First-principles data

[DFT-r2SCAN] AlCr5S8 (space group F-43m, cubic): net spin moment = 1.21 μ_B/atom
[r2SCAN shifted to the HSE06 gap] Rb5GdCr4O16 (space group P2/m): refractive index at 589 nm in a direction 49° from the a axis = 1.97, refractive index at 589 nm for light polarized along b = 1.98, 589 nm refractive index for polarization 29° off the c-axis = 2.01
[DFT-r2SCAN] Mg6Ni2Sn (space group Immm): reflectivity at 450 nm = 65 %, reflectivity at 550 nm = 63 %, reflectivity at 633 nm = 64 %, reflectivity at 650 nm = 64 %
[DFT-r2SCAN] NaLiThS3 (space group P2_1/m, monoclinic): electric field gradient Vzz at Na = 0.23 ×10²¹ V/m², asymmetry parameter η of the Na EFG tensor = 0.39, magnitude of CQ(Na) = 0.566 MHz, highest nuclear quadrupole resonance frequency of sodium = 0.290 MHz, electric field gradient Vzz at Li = 0.073 ×10²¹ V/m², asymmetry parameter η of the Li EFG tensor = 0.06
[DFT-r2SCAN] Sc4GaCSb (space group Cmcm, orthorhombic): solar absorptivity of the opaque material = 52 %, T_vis of a 10 nm film = 34 %, width of the photon-energy range with hyperbolic dispersion = 0.00 eV, mean interband ε″ (800–2500 nm) = 23
[r2SCAN+U] MgCr2O6 (space group C2/m, monoclinic): ΔE to next VB (same spin) = 0.33 eV
[DFT-r2SCAN] Ca5Au4Zn (space group P4/mmm, tetragonal): Re εr at 633 nm wavelength = -5.8, imaginary part of the dielectric constant at a wavelength of 633 nm = 3.6
[DFT-r2SCAN] HfRh3B (space group Pm-3m, cubic): ε″ (interband, 0.5 eV) = 14, ε″ (interband, 0.75 eV) = 15, ε″ (interband, 1 eV) = 20, ε″ (interband, 1.25 eV) = 38, ε″ (interband, 1.5 eV) = 37, ε″ (interband, 2 eV) = 14
[DFT-r2SCAN] Ca2LaRh9 (space group R-3m, rhombohedral): ε″ (interband, 3 eV) = 13, ε″ (interband, 5 eV) = 6.9
[DFT-r2SCAN] NiPdGe2 (space group Pmc2_1, orthorhombic): minimum Ni–Ge interatomic distance = 2.37 Å, minimum Pd–Ge interatomic distance = 2.46 Å
[DFT-r2SCAN] CsMg2Zn2P3 (space group Pmmm): mean net atomic charge of Cs from Bader analysis = 0.78 e, mean net atomic charge of Mg from Bader analysis = 1.63 e, mean net atomic charge of Zn from Bader analysis = 0.49 e, mean net atomic charge of P from Bader analysis = -1.68 e
[r2SCAN+rVV10] CsMgInCl6 (space group P312, trigonal): 5p-projected electron count per Cs site in the occupied bands = 6.0, mean energy of the filled cesium 5p states measured from the valence band edge = -5.65 eV, 5s-projected electron count per In site in the occupied bands = 0.8, mean energy of the filled indium 5s states measured from the valence band edge = -5.70 eV, 5p-projected electron count per In site in the occupied bands = 1.4, 3p-projected electron count per Cl site in the occupied bands = 5.6
[DFT-r2SCAN] Hf2ON2 (space group P1): shear modulus = 108 GPa, E = 279 GPa, Poisson's ratio = 0.29, density ρ = 10.5 g/cm^3, bulk modulus (K) = 225 GPa, A^U = 0.02
[r2SCAN shifted to the HSE06 gap] Pb2Cu(BO3)2 (space group P2_1/c, monoclinic): long-wavelength refractive index = 2.03, electronic dielectric constant = 4.12, n(589 nm) = 2.08, long-wavelength refractive-index anisotropy = 0.097, refractive-index anisotropy at 589 nm = 0.105, Abbe value = 28
[DFT-r2SCAN] Zr3TiAu4 (space group P4mm, tetragonal): density of states at the Fermi level with spin-orbit coupling = 0.52 per eV per atom
[r2SCAN+rVV10] TaNb2Te6 (space group Cm): elastic tensor component C11 = 50.4 GPa, elastic tensor component C12 = 26.5 GPa, elastic tensor component C13 = 22.4 GPa, elastic tensor component C22 = 103 GPa, elastic tensor component C23 = 22.2 GPa, elastic tensor component C33 = 108 GPa